DFT results

1. bare monoclinic HfO2(-111), reaction TaCl5 → TaCl4* + Cl* (dissociative adsorption), slab area 1.31 nm² per cell: RPBE//r²SCAN+rVV10 (remark: r2SCAN+rVV10 missed its lab check on barriers) Ea (from the adsorbed state) 0.50 eV, E(TS) − E(separated reactants) -0.77 eV, reverse activation energy 0.31 eV